Computed values

## W (Im-3m)
DFT-PBEsol results
compression modulus: 324 GPa
expt.: bulk modulus 300 GPa (single crystal, from elastic constants)

## Ge2 O10 Si3 (C2), under biaxial strain of +1% in the (001) plane, other dimensions fixed
DFT-PBE results
average nearest-neighbor distance ⟨dNN⟩: 1.659 Å
shortest center-to-vertex distance in the Si coordination polyhedron: 1.623 Å
largest Si–ligand distance in the first coordination shell: 1.646 Å

## ZrTiGe4O12 (C2)
DFT-PBE results
heat of formation: -2.1 eV/atom

## titanium(IV) oxide (Fm-3m), cell parameters taken from HfO2
DFT-PBE results
compression modulus: 136 GPa
expt.: unstrained TiO2 (rutile, P42/mnm): bulk modulus 213.6 GPa (single crystal, 298 K, isothermal, ultrasonic)